Computed values

Task: estimate the r2SCAN result for Y2NiIr4Si3 (P-4m2).
Answer: plasma energy 2.61 eV, √⟨v_F²⟩ 3.04 ×10⁵ m/s, resistivity–mean free path product (ρλ) 23.0 ×10⁻¹⁶ Ω m², ω<sub>p</sub>,min 1.10 eV, ħω_p (max) 3.10 eV and ρ<sub>0λ</sub> along the best axis 16.4 ×10⁻¹⁶ Ω m²

Q: What does r2SCAN give for C15b YMgNi<sub>4</sub>?
A: The plasma energy is 3.61 eV, the √⟨v_F²⟩ is 3.45 ×10⁵ m/s, the resistivity–mean free path product (ρλ) is 13.9 ×10⁻¹⁶ Ω m² and the degree of spin polarization of the current is -26 %.

Task: estimate the r2SCAN+rVV10 result for La2MgNiBi (P4/mmm).
Answer: plasma energy 3.69 eV, √⟨v_F²⟩ 5.34 ×10⁵ m/s, resistivity–mean free path product (ρλ) 20.3 ×10⁻¹⁶ Ω m², ω<sub>p</sub>,min 2.30 eV, ħω_p (max) 4.22 eV and ρ<sub>0λ</sub> along the best axis 16.2 ×10⁻¹⁶ Ω m²

Q: What does r2SCAN give for Y<sub>2</sub>Rh<sub>3</sub>GaSi<sub>4</sub> (P-4m2, no. 115)?
A: The plasma energy is 4.56 eV, the √⟨v_F²⟩ is 5.78 ×10⁵ m/s, the resistivity–mean free path product (ρλ) is 14.4 ×10⁻¹⁶ Ω m², the ω<sub>p</sub>,min is 2.66 eV, the ħω_p (max) is 5.25 eV and the ρ<sub>0λ</sub> along the best axis is 11.1 ×10⁻¹⁶ Ω m².